{"formula": "Cu4Ge4Sc3", "sg": "Immm", "case": "spin-orbit: if heavy", "xc": "phonons alone in r2SCAN, at 300 K", "phonon-limited resistivity at 300 K [μΩ cm]": 19.78, "mean free path of electrons at 300 K in r2SCAN, with any correction for spin-orbit coupling [nm]": 16.1}